Computed values

crystal; symmetry; case; functional; remark; d_NN(Si–S) at q = +4 [Å]; d_NN(Si–S) at q = +2 [Å]
zinc-blende cadmium sulfide; F-43m; Si in an interstitial position (Si(i)); DFT-HSE06; the guest may have taken a host atom's site; 2.16; 2.20